## Ti3ZnCu2Ga6 [C2/m, no. 12]
r2SCAN results
mean bond length at the Zn site for 12-fold coordination: 2.746 Å
mean bond length at the Cu site for 12-fold coordination: 2.728 Å